| Compound | Symmetry | Case | Functional | Remark | Result |
|---|---|---|---|---|---|
| ordered GeSe0.25S0.75 | P-1, No. 2 | Au incorporated on the Ge sublattice (AuGe), ordered alloy, host site 2i (neighbors: 2 × S, 1 × Se, ⟨d⟩ = 2.48 Å) | r²SCAN+rVV10 | - | Bader charge of the Au atom in charge state +1 0.28 e; Bader charge of the Au atom in charge state -1 0.11 e; Bader charge of the Au atom in charge state -3 -0.27 e |
| B4C (boron carbide) | Cm, No. 8 | Au interstitial (Au_i) | r²SCAN | this charge state isn't settled | Bader charge of the Au atom in charge state +2 -0.16 e; Bader charge of the Au atom in charge state +1 -0.16 e; Bader charge of the Au atom in charge state -2 -0.66 e; Bader charge of the Au atom in charge state -3 -0.66 e |
| zircon-type hafnium silicate | - | Au incorporated on the Si sublattice (AuSi) | r²SCAN | - | Bader charge of the Au atom in charge state +1 1.51 e; Bader charge of the Au atom in charge state 0 1.34 e; Bader charge of the Au atom in charge state -1 1.14 e; Bader charge of the Au atom in charge state -2 0.86 e; Bader charge of the Au atom in charge state -3 0.44 e |
| BN (boron nitride) | F-43m, No. 216 | Au incorporated on the B sublattice (AuB) | r²SCAN | - | Bader charge of the Au atom in charge state +2 0.99 e; Bader charge of the Au atom in charge state +1 0.89 e; Bader charge of the Au atom in charge state 0 0.76 e; Bader charge of the Au atom in charge state -1 0.57 e; Bader charge of the Au atom in charge state -2 0.35 e |